Computed values

compound, symmetry, system, method, remark, net spin magnetisation per cell [μB], maximum local spin moment [μB]
RuAl2, Fddd, "Fe substitutional on Al (FeAl), 1 in 32", PBEsol, "doubtful: the moment doesn't fit the electron count, so bands are partly filled on this k-mesh", 4.778, 3.062
Y2C3N6, C2/m, "Ag substitutional on Y (AgY), 1 in 6", r2SCAN, doubtful, 0.500, 0.080